Calculated properties

| Formula | Symmetry | Functional | Average interband ε₂ between 800 and 2500 nm |
|---|---|---|---|
| Co₄Ga₅Ir | P4/mmm | r²SCAN | 23 |
| IrLaSn₂ | Cmcm | r²SCAN | 23 |
| Y6NiZn5 | Cmmm | r²SCAN | 24 |
| CaPPt | I4₁md | r²SCAN | 16 |
| CSb₆Ti₁₀ | P3̄1m | r²SCAN | 38 |
| C₃ScTiW₂ | Cm | r²SCAN | 24 |
| Ba₄Pd₃Si | Pmm2 | r²SCAN | 17 |
| Co3Ir2 | C2/m | r²SCAN | 52 |
| HfNi₄Sc₂Si₄ | Immm | r²SCAN | 27 |
| EuSi₂Zn₂ | I4/mmm | r²SCAN | 21 |
| CN₂Ti₈ | C2/m | r²SCAN | 35 |
| HfZr2NiAg2Al3 | Amm2 | r²SCAN | 43 |
| Rh2GeAs | Pmn21 | r²SCAN | 12 |
| purple plague (Al₂Au) | Fm3̄m | r²SCAN | 8.8 |
| Al₃Mn₂V | P4mm | r²SCAN | 33 |
| Ag₈Cu | C2/m | r²SCAN | 2.1 |